Computed values

## ordered Hf0.5Zr1.5CN (space group No. 5)
PBE+rVV10L results
remark: doubtful: it includes the strain energy of another functional's geometry
ΔH_mix relative to HfZr3N4 (I4/mmm) and HfZr3C4 (I4/mmm): -56.07 meV atom⁻¹